unpassivated germanium (100) in the p(2×2) tilted-dimer structure, surface Ge atom (bonded to 3 Ge, and to In of the adsorbate; 0.3 Å below the adsorbate-free surface's top heavy atom) beside reacted InMe3 (split into C2H6In (on Ge) and CH3 (on Ge)), surface coverage 0.78 nm⁻² by r2SCAN+rVV10 (remark: other products may be lower) -> shortest Ge–Ge bond length 2.46 Å, max. Ge-Ge bond distance 2.52 Å, germanium–indium bond distance to the adsorbate 2.60 Å